First-principles data

Compound	Space group	System	Method	Remark	Energy difference ΔE with respect to the FM-initialised solution [meV per Mn atom]
MnPdSb4	P2/m	spins up-down-up-down	DFT-PBEsol	doubtful	6.981
Mn₂GeCl₆	C2/m	up-up-down-down spin configuration	CAM-B3LYP	doubtful: the k-mesh, or the interpolation on it, may be too coarse	-12.04
CoMnVS₄ (cobalt manganese vanadium sulfide)	Cm	↑↑↓ spin order	HSEsol	doubtful: it includes the strain energy of another functional's geometry	274.9
Mn-Ir-Al compound MnIr₃Al₂	P-3m1	up-up-down-down spin configuration	DFT-PBEsol	doubtful	48.57
manganese aluminum	Pm-3m	tetrahedral spin order	DFT (r2SCAN)	doubtful	-0.618
MnN₂Se₂	C2/m	↑↑↓ spin order	DFT (LDA)	doubtful	6.109
CaMnRuSi₂ (calcium manganese ruthenium silicide)	I-4m2	↑↑↓ spin order	hybrid DFT (HSE06)	doubtful	149.9
Cu₂MnSbS₄	Fmm2	↑↑↓ spin order	WC	doubtful	45.90
Tl₂CuMnCl₆ (thallium copper manganese chloride)	C2/m	↑↑↓ spin order	HSE12	doubtful	74.17
TiMn2	Fd-3m	spins up-up-down-down	DFT (r2SCAN)	doubtful: it includes the strain energy of another functional's geometry	-13.41
Mn-Al-Sn compound MnAlSn	P4/nmm	up-up-down-down spin configuration	hybrid DFT (HSE06)	doubtful	105.0
dimanganese nitride	P-31m	↑↑↓ spin order	AM05	doubtful: it includes the strain energy of another functional's geometry	-12.51
Mn-Co-Sn compound MnCoSn₂	P6/mmm	magnetic moments in a 120° arrangement	DFT (r2SCAN)	doubtful: the cell may not be fully relaxed	-77.77
manganese monogermanide	P2₁3	up-up-down-down spin configuration	DFT (r2SCAN)	doubtful	43.27
L21 Cu₂MnSn	-	tetrahedral spin order	hybrid DFT (HSE06)	doubtful	85.08
MnNiGe (manganese nickel germanide)	P6₃/mmc	spiral order, spins rotating in 90° steps	DFT (r2SCAN)	doubtful	24.75